Simulation summary

Q: What does DFT-r2SCAN give for tetragonal CrB [I41/amd, No. 141]?
A: The formation energy per atom is -0.4 eV atom⁻¹.
Experimentally, CrB (Cmcm) has a formation enthalpy of -75.3 kJ/mol (298.15 K).

Task: estimate the r2SCAN+rVV10 result for the (10-2) surface of La2NiGa [P21/m] (no spin).
Answer: surface energy per unit area 1.1 J m-2

Task: estimate the a learned potential, Reuss's bound at 300 K, on a structure that the potential relaxed and DFT didn't result for GaP.
Answer: KR (300 K, MLIP) 89.1 GPa
Experiment gives it a bulk modulus of 88 GPa (293 K).

Task: estimate the the RPA on formation and cohesion (on r2SCAN's orbitals) result for HfZr3O8 [I-42m] (remark: from hcp Zr).
Answer: RPA-calculated E_form -3.68 eV atom⁻¹

Q: What does DFT-r2SCAN give for TbFeAl4 [Cmcm, No. 63] (no spin)?
A: The mean atomic volume is 17 Å³ per atom.

Task: estimate the DFT-r2SCAN result for Ti2Rh6B [Fm-3m, No. 225].
Answer: compression modulus 251 GPa

Q: What does DFT-r2SCAN give for Sr3AlN3 [P63/m]?
A: The net spin moment is 0.0 μ_B/atom.

Task: estimate the DFT-r2SCAN result for the (411) surface of RhCu8 [I4/mmm].
Answer: surface energy per unit area 1.8 J m-2

Q: What does DFT-HSE06 give for Sc2SnN [P63/mmc]?
A: The calculated bandgap energy is 0.0 eV.

Task: estimate the r2SCAN+U result for cubic spinel CoFe2O4.
Answer: compression modulus 183 GPa
When it is measured, the bulk modulus is 179.4 GPa (inverse spinel, 298 K, reciprocal of compressibility).

Task: estimate the DFT-r2SCAN result for Rh7Pt2 [P-31m, No. 162].
Answer: net spin moment 0.0 μ_B/atom

Task: estimate the DFT-r2SCAN result for the (11-22) BaRu2O6 surface [P-31m, No. 162].
Answer: surface energy per unit area 0.8 J m-2